First-principles data

crystal & space group & method & result \\
\hline
IrTe$_{7}$Cl$_{7}$ & P$\bar{1}$ & r²SCAN+rVV10 & nearest neighbours (Te–Cl) 2.37 Å; nearest neighbours (Ir–Te) 2.62 Å; nearest neighbours (Te–Te) 2.79 Å \\
Ba$_{2}$SbO$_{4}$ & I4/mmm & DFT (r2SCAN) & mean Bader basin volume (Ba) 24.4 Å³; mean Bader basin volume (Sb) 11.6 Å³; mean Bader basin volume (O) 15.1 Å³ \\